alpha-tantalum, substitutional gallium (Ga_Ta) by DFT (PBEsol) (remark: this method missed its lab check) -> change in formation energy at a hydrostatic volume change of -1.5% -51 meV, change in formation energy at a hydrostatic volume change of +1.5% 45 meV, change in formation energy at -2% biaxial strain in the (110) plane -100 meV, change in formation energy at +2% biaxial strain in the (110) plane 29 meV, change in formation energy at -1% strain under uniaxial stress along [100] -14 meV, change in formation energy at +1% strain under uniaxial stress along [100] 3 meV
hafnium nitride (space group Fm3̄m), zirconium impurity atoms dissolved, chemical-potential range limited by precipitation of the pure elements or by vacancies forming spontaneously, without other compounds as competing phases by PBEsol on r2SCAN geometries (remark: the same calculation in r2SCAN missed its lab check) -> equilibrium activation energy of diffusion by Hf vacancies, from its most stable site (Hf-rich) 6.80 eV, equilibrium activation energy of diffusion by Hf vacancies, from its most stable site (N-rich) 4.90 eV
alpha-aluminum oxide, substitutional selenium on the oxygen site (Se_O), charge state +4, off-site Se (interstitial–vacancy-like), free-carrier scattering neglected, defect concentration 1×10²⁰ cm⁻³ by HSE06 (partly with r2SCAN force constants) + T-matrix and Boltzmann transport (remark: the same calculation in r2SCAN missed its lab check on dopants that give free carriers; the defect's scattering is probably a little low) -> mean phonon-defect scattering rate from the force-constant change alone (2 THz) 3.2 ns⁻¹, mean phonon-defect scattering rate from the force-constant change alone (3 THz) 18 ns⁻¹, mean phonon-defect scattering rate from the force-constant change alone (4 THz) 75 ns⁻¹, mean phonon-defect scattering rate from the force-constant change alone (6 THz) 390 ns⁻¹, mean phonon-defect scattering rate from the force-constant change alone (8 THz) 370 ns⁻¹, mean phonon-defect scattering rate from the force-constant change alone (12 THz) 310 ns⁻¹
pristine Co(0001), band of the Mo-Cl stretch of Cl bonded to Mo (one mode per cell) at the reacting site after the step MoO2Cl2 → MoOCl2* + O*, computational cell 0.8 nm² in area by rev-vdW-DF2 (remark: not checked against measurements; the product may have lower forms) -> infrared intensity (per cell, field normal to the surface) 21 km/mol
XeF₂/Si(111):CH₃, with each top-layer Si bonded to a single CH₃, non-dissociative adsorption, θ = 0.87 nm⁻² by RPBE-D3//r2SCAN+rVV10 (remark: not checked against measurements; the gap nearly closes, so it's sensitive to the cell and method; at best metastable, as a reacted form is lower in r2SCAN+rVV10) -> adsorption energy (negative if bound) -0.19 eV
Ta_Mg-doped MgZnO₂ (Pmc21) at 6.25% site fraction, 1.3×10²¹ Ta/cm³, ordered alloy, periodic array of neutral dopants, at the undoped r2SCAN lattice, site symmetry 1, no spin-orbit coupling by TASK on r2SCAN geometries (remark: the same calculation in HSE06 missed its lab check; another form is close in energy, and other methods may prefer it) -> optical effective mass along a (undoped host with as many electrons in rigid bands) 0.502 m_e, optical effective mass along b (undoped host with as many electrons in rigid bands) 0.531 m_e, optical effective mass along c (undoped host with as many electrons in rigid bands) 0.513 m_e
O vacancy near the o-HfO₂(100)/a-SiO₂ interface, site in the amorphous SiO₂ film, 5.7 Å off interface 1, CN = 2 (Si) by r2SCAN meta-GGA (remark: one site in one model; a metastable level in HSE06; includes a wider rearrangement of the stack; the same calculation in HSE06 missed its lab check) -> transition level above valence band of orthorhombic HfO2 (+2/+1) 2.17 eV, transition level above valence band of orthorhombic HfO2 (+1/0) 1.20 eV
4H-silicon carbide, chlorine–gallium defect pair (Cl_C–Ga_Si), 4H polytype, charge +1, Cs symmetry, atom: the defect's Cl, with 3 Si and 1 Ga as neighbours by r2SCAN meta-GGA -> single-atom (Einstein) wavenumber (stiffest axis, with all other atoms held) 310 cm-1, single-atom (Einstein) wavenumber (middle axis, with all other atoms held) 302 cm-1, single-atom (Einstein) wavenumber (softest axis, with all other atoms held) 266 cm-1
the reaction AlH2F* → AlHF* + H* on Al/Ru-terminated RuAl(110) by rev-vdW-DF2 (remark: this method missed its lab check; the top lies below the separated reactants or products) -> activation barrier from the adsorbed reactant 0.03 eV, energy of the transition state relative to the gas-phase reactant -3.74 eV
SnS-type monolayer Si₂SeTe with Si and Se in the upper half and Si and Te in the lower half, structural relaxation initialized in a polar state by DFT-LDA (remark: not checked against measurements; rough, as the gap is nearly or fully closed; the polarization's branch is taken from another method; another form is lower than the polar one) -> in-plane 2D polarization 392 pC/m, effective charge of a metal atom over its polar displacement 7.1 e
rutile titanium dioxide, substitutional platinum on the titanium site (Pt_Ti), net spin moment: 1 μB for charge +1, 0 μB for charge 0 by HSE06 hybrid DFT (remark: depends on the cell's size; such barriers missed their lab check, and real ones can be far lower) -> classical capture barrier from the configuration-coordinate curves (electron capture at charge +1) 1.04 eV, Marcus capture barrier (electron capture at charge +1) 1.14 eV
Dy2O3 (space group Ia-3), Li on Dy's site, on the 8a site with 6 O neighbours at a mean 2.28 Å, with the pure elements as reservoirs by HSE06 hybrid DFT (remark: the guest's 4f shell is frozen; not checked against measurements) -> formation energy with Fermi level in mid gap 6.41 eV, most stable charge with Fermi level in mid gap -2 e, formation energy with Fermi level at valence band top (charge -2) 11.88 eV